Relaxed structures from a DFT study of randomly placed Si atoms on Co sites in Co2Si (Pnma); 6.2 per 100 lattice sites, or 9% of the Co sites, begun with parallel moments

They can include metastable forms, forms that only their symmetry keeps from distorting, and reference structures, such as a clean host or a free molecule. Many lattices were held, and may come from another functional. Learned potentials proposed many of the starting structures, and made any amorphous part.

A periodic cell (116 Co and 76 Si atoms, net moment 16.9 μB), relaxed in PBEsol with the lattice free:
192
Lattice="-9.5394 -3.6839 -6.9739 -9.7004 3.6789 7.1983 0.0844 11.0117 -7.0693" pbc="T T T"
Co -11.675 8.207 -12.06
Co -6.897 8.242 -12.047
Si -8.001 6.378 -11.312
Co -10.266 6.332 -11.044
Co -8.66 4.548 -10.09
Co -8.731 8.17 -10.143
Si -13.697 8.278 -9.967
Si -10.96 8.153 -9.883
Si -10.912 4.407 -9.8
Si -6.15 8.27 -9.765
Co -7.308 6.396 -9.02
Co -9.738 2.684 -8.554
Si -12.105 6.308 -8.649
Co -9.811 6.406 -8.598
Si -9.853 10.097 -8.65
Co -4.949 10.081 -8.575
Co -9.718 -0.851 -8.522
Co -4.911 6.428 -8.542
Co -14.359 6.486 -8.397
Co -14.558 10.002 -8.435
Si -8.461 8.163 -7.923
Si -8.556 4.582 -7.788
Si -3.767 8.262 -7.773
Si -8.588 0.899 -7.64
Si -13.414 4.526 -7.453
Co -11.149 4.527 -7.458
Co -11.088 0.914 -7.368
Co -6.306 4.658 -7.447
Co -6.271 8.247 -7.424
Si -13.382 8.323 -7.447
Co -10.949 8.408 -7.419
Co -15.893 8.232 -7.334
Co -3.212 10.152 -6.687
Co -3.182 6.403 -6.574
Co -7.927 -0.968 -6.521
Co -7.914 2.739 -6.533
Si -5.571 2.828 -6.502
Co -8.01 6.465 -6.537
Co -8.098 10.009 -6.511
Co -12.711 6.44 -6.417
Si -10.443 6.358 -6.373
Co -17.593 10.094 -6.43
Si -0.914 10.092 -6.357
Co -12.776 10.159 -6.442
Si -10.373 -1.002 -6.331
Si -10.253 2.797 -6.297
Co -12.503 2.767 -6.177
Si -5.675 6.399 -6.179
Si -5.733 10.087 -6.189
Si -15.272 6.424 -6.139
Si -15.308 10.075 -6.11
Si -10.607 10.18 -5.997
Co -9.373 -2.79 -5.469
Co -4.535 8.256 -5.463
Co -9.273 0.869 -5.358
Co -9.3 4.641 -5.442
Si -9.15 8.254 -5.449
Si -6.955 0.847 -5.336
Co -14.088 0.927 -5.3
Co -4.47 4.5 -5.298
Co -14.11 4.599 -5.277
Co -14.078 8.275 -5.269
Si -11.64 0.9 -5.178
Co -2.085 8.244 -5.096
Co -2.078 4.654 -5.042
Co -6.965 11.94 -4.991
Co -6.861 4.34 -4.895
Co -16.544 4.57 -4.875
Co -11.382 8.039 -4.875
Co -16.509 8.32 -4.937
Co -6.945 8.28 -4.938
Co -11.792 11.981 -4.902
Co -11.663 4.796 -4.776
Si -3.278 10.047 -4.466
Si -3.05 2.698 -4.356
Si -3.201 6.527 -4.298
Si -8.235 -0.97 -4.174
Si -13.011 -0.896 -4.217
Si -8.353 2.709 -4.163
Si -7.824 6.292 -4.237
Si -17.615 6.525 -4.234
Co -0.595 6.348 -4.05
Si -13.008 6.481 -4.085
Si -12.875 10.095 -4.127
Si -8.095 10.158 -4.123
Co -5.812 -0.812 -3.973
Co -10.626 2.657 -3.966
Si -5.549 2.655 -3.959
Si -13.059 2.775 -3.995
Co -10.566 -0.863 -3.938
Co -5.509 10.247 -3.854
Co -15.367 2.597 -3.797
Co -5.477 6.343 -3.788
Co -15.234 6.461 -3.828
Co -15.173 10.1 -3.778
Co -10.419 10.157 -3.773
Si -10.261 6.315 -3.728
Co -4.056 1.025 -3.123
Co -8.87 8.153 -3.147
Co -8.836 4.593 -2.984
Si -4.01 4.558 -3.026
Co -3.762 8.397 -3.012
Co -13.664 0.858 -2.853
Si -18.417 4.636 -2.943
Co -13.493 4.629 -2.861
Co -13.534 8.303 -2.882
Co -8.843 11.921 -2.913
Co -13.587 11.955 -2.909
Co -9.026 0.855 -2.837
Si -6.143 8.383 -2.793
Si -1.524 4.693 -2.73
Si -6.525 11.976 -2.68
Si -11.269 0.927 -2.616
Si -15.701 4.575 -2.646
Si -6.532 4.552 -2.642
Si -15.839 8.254 -2.567
Si -11.112 11.981 -2.621
Si -6.279 0.792 -2.498
Si -11.107 4.457 -2.485
Si -11.098 8.356 -2.516
Si -15.899 0.912 -2.42
Co -2.609 2.832 -2.055
Co -12.27 -1.096 -2.012
Co -2.627 -0.862 -2.02
Co -7.454 2.61 -1.985
Co -7.387 6.513 -1.976
Co -7.565 -0.97 -1.886
Co -17.083 2.894 -1.922
Co -17.048 6.293 -1.913
Co -7.365 10.043 -1.905
Co -12.263 2.693 -1.779
Co -2.946 6.312 -1.799
Co -12.17 6.446 -1.827
Co -12.222 10.157 -1.791
Co -5.032 2.963 -1.66
Si -5.195 6.472 -1.541
Co -14.652 2.758 -1.381
Co -9.832 2.776 -1.38
Co -14.59 6.448 -1.443
Co -9.816 6.428 -1.43
Co -9.782 10.065 -1.395
Co -9.833 13.772 -1.412
Si -3.889 0.985 -0.825
Si -8.631 4.593 -0.684
Si -8.602 8.242 -0.714
Si -18.302 0.925 -0.558
Si -13.484 0.89 -0.586
Si -13.464 4.587 -0.565
Si -13.45 8.27 -0.578
Si -8.647 11.927 -0.629
Co -1.61 0.907 -0.495
Si -8.609 0.984 -0.547
Si -3.851 4.628 -0.48
Co -6.232 8.233 -0.416
Co -11.119 0.871 -0.338
Co -6.345 0.912 -0.297
Co -15.993 4.584 -0.315
Co -6.25 4.718 -0.337
Co -11.172 8.232 -0.272
Co -11.185 11.923 -0.317
Co -16.025 0.873 -0.205
Co -11.19 4.609 -0.241
Co -3.167 2.73 0.489
Co -7.977 6.424 0.516
Co -7.994 10.059 0.5
Co -12.911 2.733 0.62
Co -7.92 2.812 0.601
Co -12.862 6.431 0.596
Si -5.605 2.738 0.714
Si -15.292 2.689 0.843
Si -10.605 2.743 0.895
Si -10.55 6.414 0.936
Si -10.565 10.085 0.864
Si -5.707 6.527 0.954
Co -9.353 8.235 1.642
Co -9.398 11.925 1.61
Co -9.437 0.939 1.663
Co -4.594 0.959 1.656
Co -9.321 4.579 1.697
Co -14.378 4.666 1.679
Co -14.279 0.91 1.758
Si -6.923 4.528 1.864
Co -11.85 4.514 2.126
Si -8.208 6.382 2.787
Si -8.288 2.712 2.944
Si -13.163 2.796 2.934
Co -5.805 2.836 3.138
Co -10.502 2.776 3.224
Co -10.438 6.521 3.258
Co -8.91 4.635 4.141
Si -11.152 4.637 4.408
Co -7.535 2.812 5.189

A periodic cell (116 Co and 76 Si atoms, net moment 10.7 μB), relaxed in PBEsol with the lattice free:
192
Lattice="4.8433 -11.0195 0.0629 9.6571 7.3335 0.0627 0.114 -0.03 14.156" pbc="T T T"
Co 6.424 -0.932 0.424
Si 6.441 -4.514 0.455
Co 1.566 -0.879 0.456
Co 6.443 2.722 0.498
Co 11.191 2.759 0.549
Si 6.542 -8.431 0.557
Co 11.283 -4.622 0.568
Co 11.246 -0.918 0.626
Si 3.798 -8.232 0.842
Si 3.744 -4.614 0.82
Si 8.908 -4.538 0.796
Si 3.839 -0.924 0.808
Si 4.13 2.679 0.763
Si 8.719 2.73 0.805
Si 8.716 6.442 0.807
Si 8.645 -0.935 0.992
Co 5.46 -6.495 1.425
Co 5.076 -9.98 1.496
Co 5.066 -2.862 1.456
Co 9.872 -6.442 1.584
Co 5.054 0.857 1.603
Co 9.863 4.611 1.6
Co 9.867 -2.719 1.656
Co 9.869 0.89 1.652
Co 7.441 -2.902 1.992
Co 2.629 -2.754 2.013
Co 7.453 0.908 2.044
Co 2.618 0.975 2.042
Co 7.434 4.579 2.009
Co 12.27 -2.749 2.063
Co 12.31 0.917 2.119
Si 7.668 -6.471 2.196
Si 6.226 -0.967 2.626
Si 1.483 -0.917 2.762
Si 6.26 2.742 2.827
Si 11.11 -4.592 2.864
Si 11.089 -0.91 2.889
Si 11.135 2.745 2.873
Si 6.304 -8.377 3.071
Co 4.052 -8.212 3.106
Co 4.046 -4.598 3.088
Si 6.29 -4.514 3.052
Co 4.007 -0.917 3.128
Co 3.938 2.799 3.129
Co 8.878 2.797 3.097
Co 8.851 6.426 3.087
Co 8.788 -4.756 3.157
Co 8.723 -0.927 3.302
Co 5.755 -6.439 3.971
Co 5.803 0.839 4.04
Co 5.643 -10.187 4.058
Co 10.55 -6.427 4.079
Co 10.453 -2.752 4.109
Co 5.778 -2.634 4.079
Co 10.444 0.913 4.145
Co 10.52 4.588 4.052
Si 8.193 -2.921 4.223
Si 13.035 -2.74 4.196
Si 8.17 1.08 4.247
Si 8.216 4.633 4.19
Si 3.46 -2.766 4.306
Si 3.449 -6.428 4.359
Si 3.488 0.902 4.365
Si 8.335 -6.479 4.64
Co 2.265 -4.589 5.073
Co 11.937 -4.512 5.12
Co 11.939 -0.959 5.143
Co 2.277 -0.944 5.069
Co 7.114 2.868 5.136
Co 7.095 -4.623 5.226
Si 6.979 -0.924 5.204
Co 7.062 -8.316 5.252
Si 9.608 -0.909 5.398
Co 4.674 -4.572 5.528
Co 4.697 2.703 5.539
Co 9.475 -4.639 5.634
Co 4.74 -0.886 5.629
Co 4.657 -8.438 5.718
Co 9.491 2.883 5.656
Co 9.418 6.312 5.767
Si 5.821 -6.431 6.174
Si 1.156 0.767 6.181
Si 10.491 -6.445 6.423
Si 5.802 -2.831 6.45
Si 5.874 0.983 6.412
Si 10.782 1 6.44
Si 10.823 4.605 6.365
Si 10.541 -2.904 6.469
Co 3.364 -2.675 6.635
Co 8.182 -2.696 6.56
Co 8.302 0.82 6.59
Co 3.377 -6.369 6.681
Si 12.913 -2.877 6.666
Co 3.379 0.951 6.722
Si 8.035 4.615 6.676
Co 8.094 -6.576 6.861
Co 11.279 -1.007 7.543
Co 6.61 -0.943 7.516
Si 6.751 -8.357 7.594
Co 6.305 -4.72 7.636
Co 11.503 -4.676 7.582
Co 1.656 -0.901 7.585
Co 6.642 2.792 7.584
Co 11.332 2.802 7.636
Si 3.843 -8.213 7.788
Si 3.884 -4.458 7.839
Si 8.62 -4.628 7.914
Si 8.885 -1.056 7.936
Si 3.956 -0.894 7.92
Si 4.294 2.689 7.921
Si 8.987 2.756 7.88
Si 8.981 6.473 8.114
Co 5.259 -9.779 8.544
Co 9.96 -6.387 8.71
Co 9.962 -2.884 8.701
Co 5.118 -2.717 8.668
Co 5.319 0.846 8.731
Co 9.939 0.85 8.661
Si 5.139 -6.282 8.84
Co 10.003 4.575 8.775
Si 7.637 0.907 8.861
Co 2.717 -2.766 9.146
Co 7.522 -2.789 9.078
Co 12.478 -2.737 9.148
Co 2.759 0.879 9.132
Co 7.609 4.576 9.074
Co 7.425 -6.514 9.197
Co 12.512 0.687 9.272
Si 11.236 -4.63 9.915
Si 6.335 -0.979 9.944
Si 11.042 -1.01 9.867
Si 1.53 -0.926 9.898
Si 11.217 2.682 9.941
Si 6.376 2.821 9.94
Si 6.488 -4.578 10.03
Si 4.199 -8.424 10.169
Si 6.666 -8.368 10.155
Co 8.904 -4.673 10.244
Co 4.113 -4.639 10.171
Co 4.1 -0.924 10.235
Co 8.779 -0.884 10.235
Co 8.837 2.664 10.183
Co 4.121 2.755 10.226
Co 8.879 6.372 10.314
Co 5.688 -6.521 11.042
Co 5.692 -10.132 11.097
Co 5.719 -2.81 11.1
Co 10.551 0.873 11.126
Co 10.527 -6.42 11.189
Co 10.522 -2.834 11.164
Co 5.722 0.933 11.158
Co 10.596 4.537 11.167
Si 8.181 -2.875 11.351
Si 3.452 -2.774 11.41
Si 8.312 4.521 11.43
Si 3.34 -6.433 11.498
Si 3.452 0.931 11.451
Si 8.214 0.967 11.477
Si 8.272 -6.476 11.591
Si 12.953 -2.867 11.557
Co 7.137 -0.943 12.143
Co 2.279 -4.592 12.199
Co 2.305 -0.929 12.168
Co 7.113 2.757 12.212
Co 11.936 -4.692 12.286
Co 7.075 -4.641 12.335
Co 4.472 -8.328 12.4
Co 6.991 -8.294 12.423
Co 11.683 -0.981 12.379
Si 9.408 -0.982 12.495
Co 9.524 -4.667 12.73
Co 4.677 -4.588 12.68
Co 4.693 -0.882 12.667
Co 9.543 2.701 12.665
Co 4.674 2.771 12.685
Co 9.523 6.334 12.672
Si 5.786 -10.195 13.34
Si 5.641 -6.544 13.274
Si 5.855 -2.67 13.319
Si 5.945 0.894 13.433
Si 10.789 -6.476 13.493
Si 10.748 -2.856 13.548
Si 10.717 0.915 13.52
Si 10.717 4.559 13.481
Co 3.328 -2.768 13.731
Co 8.288 -2.697 13.712
Co 3.341 -6.484 13.783
Co 13.014 -2.767 13.823
Co 8.293 0.787 13.768
Co 3.295 0.915 13.753
Co 8.198 4.537 13.766
Co 7.837 -6.47 14.061

A periodic cell (116 Co and 76 Si atoms, net moment 20.5 μB), relaxed in PBEsol with the lattice free:
192
Lattice="-9.628 -7.3274 0.0922 -9.6556 7.3637 0.1127 0.1489 -0.0195 -14.1629" pbc="T T T"
Co -7.873 -0.893 -13.66
Co -2.969 -0.927 -13.653
Co -7.836 -4.659 -13.618
Co -12.662 -4.587 -13.616
Co -12.705 -0.932 -13.61
Si -10.328 2.701 -13.623
Si -5.549 2.735 -13.58
Co -12.642 2.783 -13.586
Co -7.823 2.838 -13.604
Co -17.526 -0.923 -13.542
Si -10.291 6.483 -13.379
Si -10.395 -4.564 -13.345
Si -5.589 -0.931 -13.343
Si -15.219 -0.936 -13.193
Si -15.223 2.761 -13.218
Si -10.469 -0.879 -13.086
Co -4.385 -2.736 -12.561
Co -4.45 0.943 -12.65
Co -9.249 -6.414 -12.546
Co -9.248 -2.754 -12.493
Co -14.066 0.917 -12.456
Co -9.256 1.015 -12.529
Co -14.076 -2.87 -12.447
Co -9.318 4.434 -12.361
Si -11.693 4.652 -12.314
Co -2.032 0.88 -12.168
Co -6.846 -2.76 -12.096
Co -11.65 -2.693 -12.036
Co -16.478 0.946 -12.001
Co -6.79 0.983 -12.041
Co -6.822 4.551 -11.957
Co -11.649 0.979 -11.941
Si -8.047 -0.898 -11.468
Si -12.914 -0.888 -11.375
Si -13.041 2.703 -11.354
Si -12.567 -4.563 -11.265
Si -8 -4.593 -11.302
Si -17.65 -0.817 -11.296
Si -3.325 -0.828 -11.316
Si -7.919 2.719 -11.307
Si -10.356 2.695 -11.167
Si -5.311 2.795 -11.118
Co -10.249 -4.628 -11.025
Co -5.542 -0.921 -11.02
Co -10.422 6.311 -11.007
Co -10.243 -0.955 -10.885
Co -15.136 -0.889 -10.88
Co -15.194 2.713 -10.879
Co -3.963 1.044 -10.193
Co -8.702 -6.453 -10.104
Co -3.855 -2.837 -10.107
Co -8.55 -2.666 -10.063
Co -8.555 0.865 -10.093
Co -13.367 -2.649 -9.997
Si -8.825 4.697 -10.02
Si -1.339 0.874 -9.88
Si -10.874 -2.84 -9.808
Si -6.119 -2.835 -9.818
Si -10.887 0.821 -9.788
Co -13.305 0.884 -9.844
Si -6.205 0.978 -9.761
Si -11.259 4.744 -9.663
Si -6.054 4.659 -9.681
Si -15.76 0.895 -9.639
Co -2.624 -0.832 -9.061
Co -7.345 -4.625 -9.028
Co -17.049 -0.973 -8.978
Co -7.614 2.991 -8.98
Co -12.193 -4.587 -8.928
Si -7.426 -0.938 -8.924
Co -10.161 2.911 -8.931
Si -12.43 2.79 -8.75
Si -12.262 -0.989 -8.712
Co -5.128 2.752 -8.707
Co -9.784 -4.678 -8.596
Co -5.088 -0.861 -8.594
Co -9.8 6.365 -8.496
Co -14.573 -0.927 -8.392
Co -14.647 2.812 -8.364
Co -9.667 -0.818 -8.35
Si -8.901 1.276 -7.881
Si -8.622 -6.475 -7.783
Si -8.764 -2.908 -7.801
Si -3.829 0.978 -7.845
Si -3.946 -2.642 -7.707
Co -11.425 0.987 -7.653
Si -13.575 -2.874 -7.635
Co -11.167 -2.731 -7.469
Si -13.715 0.936 -7.47
Co -6.578 0.867 -7.478
Co -1.556 0.893 -7.535
Si -8.735 4.543 -7.537
Co -6.485 -2.648 -7.447
Co -6.387 4.564 -7.408
Co -11.266 4.654 -7.381
Co -16.02 0.934 -7.334
Co -8.024 -4.601 -6.586
Co -3.214 -0.853 -6.595
Co -12.833 -0.932 -6.457
Si -7.984 -0.927 -6.511
Co -12.895 2.809 -6.476
Co -12.715 -4.579 -6.437
Co -17.663 -0.903 -6.436
Si -10.421 -4.643 -6.319
Si -5.542 -0.89 -6.253
Si -10.586 -0.773 -6.265
Co -8.164 2.684 -6.349
Si -5.834 2.729 -6.264
Si -10.634 2.828 -6.268
Si -10.579 6.441 -6.187
Si -15.39 -0.928 -6.114
Si -15.426 2.784 -6.122
Co -4.598 -2.769 -5.454
Co -9.389 -2.627 -5.497
Co -4.609 0.995 -5.528
Co -9.392 -6.441 -5.445
Co -9.442 4.608 -5.371
Co -14.148 -2.782 -5.34
Co -14.214 0.925 -5.286
Si -11.734 -2.769 -5.215
Co -11.672 0.927 -5.07
Co -2.185 0.912 -5.054
Si -9.388 1.055 -5.085
Co -7.014 -2.798 -4.953
Co -7.115 0.801 -5.027
Co -7.012 4.616 -4.988
Co -16.601 0.857 -4.903
Co -11.847 4.612 -4.939
Si -8.085 -4.734 -4.344
Si -3.337 -0.91 -4.27
Si -13.044 -4.645 -4.113
Si -8.06 -0.966 -4.087
Si -17.815 -0.891 -4.105
Si -12.986 -0.84 -4.109
Si -12.944 2.754 -4.139
Co -10.498 -4.474 -3.958
Si -8.044 2.827 -4.032
Co -5.64 -0.946 -3.926
Co -5.679 2.723 -3.936
Co -10.399 2.8 -3.918
Co -10.453 6.457 -3.878
Co -10.459 -1.056 -3.806
Co -15.223 -0.909 -3.795
Co -15.234 2.75 -3.817
Co -3.872 -2.754 -3.054
Co -8.748 -6.407 -3.002
Si -8.861 -2.948 -3.039
Co -4.017 0.864 -3.047
Co -8.78 4.634 -2.965
Co -13.633 -2.75 -2.925
Co -8.784 0.879 -2.926
Co -13.596 0.968 -2.897
Si -1.378 0.935 -2.801
Si -11.165 0.992 -2.766
Si -6.071 -2.772 -2.669
Si -6.277 0.855 -2.706
Si -11.064 4.635 -2.679
Si -6.268 4.596 -2.696
Si -11.3 -2.818 -2.591
Si -15.869 0.947 -2.58
Co -7.39 -4.522 -2.01
Co -2.56 -0.894 -1.967
Co -12.22 -4.657 -1.894
Co -7.633 -1.16 -1.906
Co -12.205 -0.889 -1.919
Co -7.35 2.738 -1.88
Co -17.011 -0.877 -1.817
Co -12.183 2.786 -1.847
Co -4.954 2.742 -1.551
Co -9.779 -4.494 -1.483
Si -9.931 -0.859 -1.504
Co -5.005 -0.931 -1.492
Co -9.758 2.783 -1.54
Co -9.793 6.46 -1.462
Co -14.603 -0.887 -1.367
Co -14.607 2.773 -1.361
Si -8.597 -6.401 -0.704
Si -3.807 -2.731 -0.747
Si -3.796 0.902 -0.74
Si -8.62 4.62 -0.682
Si -13.424 -2.739 -0.622
Si -13.429 0.941 -0.588
Si -8.597 1.041 -0.573
Si -8.625 -2.806 -0.477
Co -1.52 0.944 -0.469
Co -6.345 -2.764 -0.364
Co -11.078 0.817 -0.391
Co -6.363 0.884 -0.419
Co -6.341 4.646 -0.386
Co -11.065 -2.617 -0.32
Co -15.971 0.917 -0.256
Co -11.14 4.646 -0.339
